[PBE+D3(BJ)] Hf3ZrTe4SSe3 (Cm): density of states within about 0.4 eV of the Fermi level = 0.214 states/eV per atom, energy of mixing from Hf3ZrS5Se3 and Hf3ZrTe5Se3 in the Cm structure = 7.679 meV/atom
[MS2] CGeSi2 (Pmn2_1, No. 31), indium-on-silicon substitution (InSi) (3-fold site), with 25% indium (remark: doubtful): density of states within about 0.4 eV of the Fermi level = 0.087 states/eV per atom
[SCAN] δ′-NNb (P6_3/mmc, No. 194), neutral niobium monovacancy (VNb), calculated in a cell of 36 atoms: density of states within about 0.4 eV of the Fermi level = 0.240 states/eV per atom
[DFT (PBE)] CNNbTi (P4/mmm, No. 123): density of states within about 0.4 eV of the Fermi level = 0.388 states/eV per atom
[r²SCAN+rVV10] HfZrS3Te (P3m1): density of states within about 0.4 eV of the Fermi level = 0.172 states/eV per atom
[DFT (PBEsol)] MnRh2Pd2In (Pm), Au substituting for Pd (next to 2 In, 3 Mn, 1 Pd and 6 Rh), 25% Au: density of states within about 0.4 eV of the Fermi level = 0.847 states/eV per atom, spin polarisation near the Fermi level = 22.65 %, net spin moment of the cell = 7.418 μB, largest spin moment on one atom = 3.550 μB
[r2SCAN meta-GGA] MoSiAs (P4/nmm), Ge substituting for Si, 1 in 8: density of states within about 0.4 eV of the Fermi level = 0.496 states/eV per atom
[r²SCAN+rVV10+SOC] Zr3TiPt4Si4 (Pm): density of states within about 0.4 eV of the Fermi level = 0.299 states/eV per atom
[DFT (PBE)] NaCl-type PY, zirconium-on-yttrium substitution (ZrY), with 25% zirconium: density of states within about 0.4 eV of the Fermi level = 0.215 states/eV per atom
[DFT (PBEsol)] HfNb2CN2 (P-3m1), neutral Hf vacancy, 24-atom cell: density of states within about 0.4 eV of the Fermi level = 0.287 states/eV per atom
[DFT (PBEsol)] B-phase O2V(100), 5.7 Å thick: density of states within about 0.4 eV of the Fermi level = 0.327 states/eV per atom, spin polarisation near the Fermi level = 95.11 %, largest spin moment on one atom = 1.038 μB
[DFT-LDA] Mg2Pb (Fm-3m, No. 225): density of states within about 0.4 eV of the Fermi level = 0.129 states/eV per atom